formula; space group; case; theory; remark; result
Mg3In; P63/mmc; Sn substituting for In, 1 in 12; HSE06; doubtful; substitution energy -0.09 eV
TiP₂O₆F₂; P-3m1, #164; -; SevenNet-l3i5+D3(BJ) (machine-learned potential); -; volume 13.0 Å³/atom